crystal, space group, theory, result
neighborite (MgNaF3), -, r2SCAN, rms atomic displacement of sodium per Cartesian direction at 298 K 0.119 Å; rms atomic displacement of magnesium per Cartesian direction at 298 K 0.077 Å; rms atomic displacement of fluorine per Cartesian direction at 298 K 0.103 Å
SnZrRu2, Fm-3m, r2SCAN, rms atomic displacement of ruthenium per Cartesian direction at 298 K 0.056 Å; rms atomic displacement of zirconium per Cartesian direction at 298 K 0.056 Å; rms atomic displacement of tin per Cartesian direction at 298 K 0.058 Å
CuLuO3, Pnma, r2SCAN, rms atomic displacement of lutetium per Cartesian direction at 298 K 0.066 Å; rms atomic displacement of copper per Cartesian direction at 298 K 0.066 Å; rms atomic displacement of oxygen per Cartesian direction at 298 K 0.075 Å
RbSbF6, R-3, r2SCAN, rms atomic displacement of rubidium per Cartesian direction at 298 K 0.160 Å; rms atomic displacement of antimony per Cartesian direction at 298 K 0.132 Å; rms atomic displacement of fluorine per Cartesian direction at 298 K 0.181 Å
monoclinic TaLaO4, -, r2SCAN, rms atomic displacement of lanthanum per Cartesian direction at 298 K 0.075 Å; rms atomic displacement of tantalum per Cartesian direction at 298 K 0.065 Å; rms atomic displacement of oxygen per Cartesian direction at 298 K 0.084 Å
Fe3VSe4, P-4, r2SCAN, rms atomic displacement of iron per Cartesian direction at 298 K 0.121 Å; rms atomic displacement of vanadium per Cartesian direction at 298 K 0.094 Å; rms atomic displacement of selenium per Cartesian direction at 298 K 0.114 Å
delta-Ni2Si, -, r2SCAN, rms atomic displacement of nickel per Cartesian direction at 298 K 0.074 Å; rms atomic displacement of silicon per Cartesian direction at 298 K 0.076 Å
ZnYF5, C2/c, r2SCAN, rms atomic displacement of yttrium per Cartesian direction at 298 K 0.078 Å; rms atomic displacement of zinc per Cartesian direction at 298 K 0.085 Å; rms atomic displacement of fluorine per Cartesian direction at 298 K 0.137 Å
Mn2CaSr3O5S2, I-4m2, r2SCAN, rms atomic displacement of strontium per Cartesian direction at 298 K 0.085 Å; rms atomic displacement of calcium per Cartesian direction at 298 K 0.109 Å; rms atomic displacement of manganese per Cartesian direction at 298 K 0.062 Å; rms atomic displacement of oxygen per Cartesian direction at 298 K 0.089 Å; rms atomic displacement of sulfur per Cartesian direction at 298 K 0.105 Å
Mn2Ba2As2O, C2/m, r2SCAN, rms atomic displacement of barium per Cartesian direction at 298 K 0.101 Å; rms atomic displacement of manganese per Cartesian direction at 298 K 0.091 Å; rms atomic displacement of arsenic per Cartesian direction at 298 K 0.091 Å; rms atomic displacement of oxygen per Cartesian direction at 298 K 0.110 Å
HfCa2O4, Pbca, r2SCAN, rms atomic displacement of calcium per Cartesian direction at 298 K 0.083 Å; rms atomic displacement of hafnium per Cartesian direction at 298 K 0.061 Å; rms atomic displacement of oxygen per Cartesian direction at 298 K 0.086 Å
AgLaSrS3, Pnma, r2SCAN+rVV10, rms atomic displacement of silver per Cartesian direction at 298 K 0.116 Å; rms atomic displacement of strontium per Cartesian direction at 298 K 0.109 Å; rms atomic displacement of lanthanum per Cartesian direction at 298 K 0.091 Å; rms atomic displacement of sulfur per Cartesian direction at 298 K 0.100 Å
PaYS4, C2/m, r2SCAN+rVV10, rms atomic displacement of yttrium per Cartesian direction at 298 K 0.119 Å; rms atomic displacement of protactinium per Cartesian direction at 298 K 0.101 Å; rms atomic displacement of sulfur per Cartesian direction at 298 K 0.112 Å
VMnMg14O16, P4/mmm, r2SCAN+U, rms atomic displacement of magnesium per Cartesian direction at 298 K 0.064 Å; rms atomic displacement of manganese per Cartesian direction at 298 K 0.062 Å; rms atomic displacement of vanadium per Cartesian direction at 298 K 0.053 Å; rms atomic displacement of oxygen per Cartesian direction at 298 K 0.064 Å
MnLaSbO, P4/nmm, r2SCAN, rms atomic displacement of lanthanum per Cartesian direction at 298 K 0.084 Å; rms atomic displacement of manganese per Cartesian direction at 298 K 0.100 Å; rms atomic displacement of antimony per Cartesian direction at 298 K 0.094 Å; rms atomic displacement of oxygen per Cartesian direction at 298 K 0.089 Å
Ta7BiO19, P-6c2, r2SCAN, rms atomic displacement of bismuth per Cartesian direction at 298 K 0.106 Å; rms atomic displacement of tantalum per Cartesian direction at 298 K 0.068 Å; rms atomic displacement of oxygen per Cartesian direction at 298 K 0.087 Å